Calculated properties

[r2SCAN meta-GGA] RuAl2Si [Cmcm]: ΔE_f = -0.37 eV atom⁻¹
[r2SCAN meta-GGA] InGeSi [P-3]: ΔE_f = 0.04 eV atom⁻¹